compound; space group; case; functional; magnetic moment [Bohr magnetons per atom]
tetragonal Rb3MnO4; I-42m; under an applied pressure of 0.5 GPa; DD-r²SCANH; 0.25
tetragonal FeIr4Zn2Sn; P4/mmm; -; PBEsol+SOC; 0.53
trigonal TiMoReS6; P3m1; -; HISS; 0.06
trigonal V3TaS2Se4Te2; P3m1; with the lattice vectors of W3TaS2Se4Te2; r²SCAN+D3(BJ); 0.30